Task: estimate the r2SCAN-D4//ωB97X-D3(BJ) result for the gas-phase dissociative ionization e⁻ + BH2Ph → BHPh⁺ + H + 2 e⁻ (remark: not checked against measurements).
Answer: Eth (thermochemical, 0 K) 10.87 eV

Task: estimate the r2SCAN-D4//ωB97X-D3(BJ) result for the gas-phase ion-pair formation e⁻ + SiF3(StBu) → SiF3⁻ + StBu⁺ (rearranged) + e⁻ (remark: not checked against measurements).
Answer: Eth (thermochemical, 0 K) 7.98 eV

Q: What does ωB97M-V//ωB97X-D3(BJ) give for the gas-phase dissociative electron attachment e⁻ + PEt → P⁻ + C2H5 (remark: not checked against measurements)?
A: The Eth (thermochemical, 0 K) is 1.86 eV.

Q: What does B2GP-PLYP-D3(BJ)//ωB97X-D3(BJ) give for the gas-phase dissociative ionization e⁻ + Nb(NtBu)H → NbH + NtBu⁺ (rearranged) + 2 e⁻ (remark: not checked against measurements)?
A: The Eth (thermochemical, 0 K) is 11.75 eV.

Q: What does r2SCAN-D4//ωB97X-D3(BJ) give for the gas-phase ion-pair formation e⁻ + [LiH]2 → LiH⁺ (as loosely held pieces) + LiH⁻ + e⁻ (remark: not checked against measurements)?
A: The Eth (thermochemical, 0 K) is 9.13 eV.

Q: What does PBE0-D3(BJ)//ωB97X-D3(BJ) give for the gas-phase ion-pair formation e⁻ + ZrF4(NHMe2) → ZrF3(NHMe2)⁺ + F⁻ + e⁻ (remark: not checked against measurements)?
A: The Eth (thermochemical, 0 K) is 9.02 eV.

Task: estimate the B2GP-PLYP-D3(BJ)//ωB97X-D3(BJ) result for the gas-phase dissociative ionization e⁻ + ZnEt(OSiMe3) → ZnEt⁺ + OSiMe3 + 2 e⁻ (remark: not checked against measurements).
Answer: Eth (thermochemical, 0 K) 11.57 eV

Q: What does PBE0-D3(BJ)//ωB97X-D3(BJ) give for dissociative electron attachment to gas-phase CoO(OH) yielding O⁻ and Co(OH) (remark: not checked against measurements)?
A: The Eth (thermochemical, 0 K) is 3.00 eV.

Q: What does ωB97M-V//ωB97X-D3(BJ) give for the reaction AsOBr₂(g) + e⁻ → AsBr₂⁺(g) + O(g) + 2e⁻ (remark: not checked against measurements)?
A: The Eth (thermochemical, 0 K) is 11.67 eV.

Q: What does r2SCAN-D4//ωB97X-D3(BJ) give for dissociative electron attachment to gas-phase CHF₂CF₂ yielding H⁻ and C₂F₄ (parent molecule: 1,1,2,2-tetrafluoroethyl radical) (remark: not checked against measurements)?
A: The Eth (thermochemical, 0 K) is 1.56 eV.

Q: What does PBE0-D3(BJ)//ωB97X-D3(BJ) give for I atom elimination from OsI₃ upon gas-phase electron capture to leave the OsI₂⁻ anion (remark: not checked against measurements)?
A: The Eth (thermochemical, 0 K) is -0.54 eV.

Q: What does PBE0-D3(BJ)//ωB97X-D3(BJ) give for the electron-induced loss of a singly charged oxygen cation from gas-phase LaOF leaving neutral LaF and 2 free electrons (remark: not checked against measurements)?
A: The Eth (thermochemical, 0 K) is 21.00 eV.

Task: estimate the r2SCAN-D4//ωB97X-D3(BJ) result for the gas-phase dissociative electron attachment e⁻ + CF3CF2CHF2 → n-C3F7⁻ + H (parent molecule: 1,1,1,2,2,3,3-heptafluoropropane) (remark: not checked against measurements).
Answer: Eth (thermochemical, 0 K) 2.35 eV

Q: What does PBE0-D3(BJ)//ωB97X-D3(BJ) give for O⁻ formation from gaseous AlOCl₂ by electron-induced ion-pair dissociation, leaving AlCl₂⁺ (remark: not checked against measurements)?
A: The Eth (thermochemical, 0 K) is 10.98 eV.

Task: estimate the CCSD(T)//ωB97X-D3(BJ) result for the gas-phase dissociative ionization e⁻ + ZnH(NMe2) → ZnH⁺ + NMe2 + 2 e⁻ (remark: not checked against measurements).
Answer: Eth (thermochemical, 0 K) 11.02 eV

Task: estimate the B2GP-PLYP-D3(BJ)//ωB97X-D3(BJ) result for the gas-phase ion-pair formation e⁻ + Co(allyl)(CO) → Co(allyl)⁻ + CO⁺ + e⁻ (remark: not checked against measurements; the double hybrid and the other functionals disagree; a ground state's spin is unsure; an electronic state is unsure).
Answer: Eth (thermochemical, 0 K) 16.06 eV